Calculated properties

bare TiN (100) substrate, surface Ti atom (bonded to 5 N, and to B of the adsorbate; 0.1 Å below the adsorbate-free surface's top heavy atom) beside the adsorbed product of the step BCl3 → BCl2* + Cl*, surface concentration Γ = 0.86 nm⁻² by PBEsol ΔSCF on r2SCAN+rVV10 geometries (remark: its lab check passed, but had no case like this; the product may have lower forms) => core-level Ti 2p3/2 binding-energy shift (relative to the substrate's own line) -0.12 eV
glassy InGaZnO₄, O atom (bonded to 2 In and 1 Ga; 3.43 Å from the defect) at an O vacancy with one H 4.1 Å away (charge -1; as H on metal; the missing O was bonded to 2 Ga and 1 Zn; the metals nearest to the vacant site are In at 2.0 Å, In at 2.1 Å, In at 2.4 Å, Ga at 2.8 Å and Ga at 3.5 Å) by r2SCAN (remark: not checked against measurements; a learned potential made the glass; it may ionize in a larger cell; metals trap two of the electrons, and in HSE06 such forms are almost never as stable as charge +1; without the cell's charged background, about 0.2 eV higher per unit of positive charge; with the core hole its sign may differ) => initial-state O 1s binding-energy shift (relative to its element's mean in the defect-free film) -0.18 eV, initial-state O 1s binding-energy shift (relative to the same atom without the defect) -0.11 eV
glassy Ga₂O₃, O atom (bonded to 3 Ga at 1.85 to 1.92 Å) (the lower in coupling of 2 such), defect-free, melt-quenched sample 6 by HSE06 on r2SCAN geometries (remark: such values missed their lab check; a learned potential made the glass) => quadrupole coupling C_Q of ¹⁷O 5.66 MHz
a single In adatom at a close-packed step of Ir(100) by r2SCAN+rVV10 (remark: this method missed its lab check on metal adatoms) => adsorption energy at the step's foot, from the free atom (negative if bound) -4.917 eV
monoclinic hafnium oxide, H interstitial defect next to a W-for-Hf substitution, N↑ − N↓ equivalent to 2 μB at q = -1 and 1 μB at q = -2, higher-lying local minimum at q = -2 by r2SCAN (remark: one charge would lose its carrier to a band; this method missed its lab check) => transition level above valence band (-1/-2) 4.73 eV, transition level below conduction band (-1/-2) -0.15 eV
bixbyite indium oxide, vacant O site next to a Ti-for-In substitution, 6-fold O-coordinated In site, mean distance 2.19 Å, total magnetic moment 1 μB for q = +2 and 0 μB for q = +1, metastable configuration for q = +1 by DD-r2SCAN (remark: a lower state was found; one charge is never the lowest (negative U); the pair isn't bound at some charges) => transition level above valence band (+2/+1) 3.08 eV, transition level below conduction band (+2/+1) 0.44 eV
amorphous In-Zn oxide (In:Zn = 1:3), O atom (bonded to 1 In and 3 Zn; 2.56 Å from the defect) at an O vacancy holding one H (charge -1; as H on metal; the missing O was bonded to 1 In and 3 Zn; nearest metals In at 1.7 Å, Zn at 1.9 Å, Zn at 2.0 Å, Zn at 2.2 Å and Zn at 3.1 Å) by r2SCAN (remark: not checked against measurements; a learned potential made the glass; it may ionize in a larger cell; metals trap two of the electrons, and in HSE06 such forms are almost never as stable as charge +1; without the cell's charged background, about 0.2 eV higher per unit of positive charge; with the core hole its sign may differ) => initial-state O 1s binding-energy shift (relative to its element's mean in the defect-free film) -0.11 eV, initial-state O 1s binding-energy shift (relative to the same atom without the defect) 0.00 eV
zinc-blende GaAs (space group F-43m), interstitial F, charge +1 by r2SCAN + T-matrix (remark: not checked against measurements; the defect's scattering is probably a little low; a charged defect's resonance can depend on the cell's size; rough, as an atom is too loosely held to be harmonic; its structure depends on the supercell's size) => lowest resonant phonon-scattering frequency (sharp or broad, from the scattering phase shifts) 0.72 THz
HfF4(100), reaction Hf(SCH3)4* → Hf vacancy + Hf(SCH3)4(g) at a top Hf atom (originally bonded to 6 F), 1.52 nm² cell by r2SCAN+rVV10 (remark: not checked against measurements; a state may be metastable) => desorption energy of the etch product 3.88 eV
zinc-blende gallium phosphide (space group #216), S-for-P substitution next to a N-for-P substitution, charge 0, spin 1/2, about Cs symmetry, nucleus: Ga with 3 P at 2.34 to 2.35 Å and 1 S at 2.40 Å, 4.31 Å from the atom with the most spin by HSE06 (remark: this charge is never the stable one) => net spin on the atom (in its Voronoi cell) 0.038 electrons, net s spin on the atom (in its PAW sphere) 0.012 electrons, net p spin on the atom (in its PAW sphere) 0.018 electrons, net d spin on the atom (in its PAW sphere) 0.003 electrons
amorphous Ga-Zn-O with Ga:Zn = 1:1, Zn atom (neighbours O at 1.89, 1.98, 1.99 and 2.20 Å; nearest metal Ga at 2.82 Å; 2.29 Å from the defect) at an O vacancy (charge +2; the missing O was bonded to 2 Ga and 1 Zn; nearest metals Ga at 1.7 Å, Ga at 2.0 Å, Zn at 2.3 Å, Ga at 2.6 Å and Ga at 2.7 Å) by r2SCAN (remark: not checked against measurements; a learned potential made the glass; without the cell's charged background, about 0.2 eV higher per unit of positive charge; with the core hole its sign may differ) => initial-state Zn 1s binding-energy shift (relative to its element's mean in the defect-free film) 1.04 eV, initial-state Zn 1s binding-energy shift (relative to the same atom without the defect) 0.63 eV
BN (space group F-43m), Cr on B's site, charge -2, spin 5/2, about Td symmetry, nucleus: N with 4 B at 1.55 to 1.59 Å, 3.0 Å from the atom with the most spin, mean of 12 alike by r2SCAN on HSE06 geometries (remark: in a test radical the isotropic part was over 25% off the all-electron value) => isotropic ¹⁴N hyperfine coupling a 1.76 MHz, axial ¹⁴N hyperfine coupling b (A∥ = a + 2b) 0.21 MHz